First-principles data

At the r²SCAN molecular dynamics level, a lattice Te atom given an initial recoil energy in Sb$_{2}$Te$_{3}$ (tetradymite structure, recoiling atom with 3 Sb bonds, 140-atom supercell, 0 K, at the r2SCAN+rVV10 lattice, PKA moving along [0.93 -1 0.07 0.06], 19° from the nearest bond, trajectory line 1.0 Å from the Sb atom 2.8 Å ahead) shows a peak kinetic energy of the most energetic secondary recoil for a primary recoil of 6.91 eV of 3.2 eV, a peak kinetic energy of the most energetic secondary recoil for a primary recoil of 9.95 eV of 4.8 eV, a peak kinetic energy of the most energetic secondary recoil for a primary recoil of 14.3 eV of 7.2 eV, a peak kinetic energy of the most energetic secondary recoil for a primary recoil of 17.2 eV of 8.8 eV, a peak kinetic energy of the most energetic secondary recoil for a primary recoil of 18.8 eV of 9.6 eV and a peak kinetic energy of the most energetic secondary recoil for a primary recoil of 20.6 eV of 10.6 eV. According to r²SCAN molecular dynamics, a recoiling N atom in BN (hexagonal BN structure, bonded to 3 B, 192-atom cell at 0 K, at r2SCAN+rVV10's lattice, kicked along [1 -0.27 -0.73 -0.74], 64° from pointing at a bonded neighbour, on a line that passes 0.7 Å from the B atom 4.0 Å ahead) has a peak kinetic energy of the most energetic secondary recoil for a primary recoil of 11.9 eV of 1.1 eV, a peak kinetic energy of the most energetic secondary recoil for a primary recoil of 14.3 eV of 1.3 eV, a peak kinetic energy of the most energetic secondary recoil for a primary recoil of 17.2 eV of 1.7 eV, a peak kinetic energy of the most energetic secondary recoil for a primary recoil of 20.6 eV of 1.8 eV, a peak kinetic energy of the most energetic secondary recoil for a primary recoil of 24.8 eV of 2.3 eV and a peak kinetic energy of the most energetic secondary recoil for a primary recoil of 27.1 eV of 3.0 eV.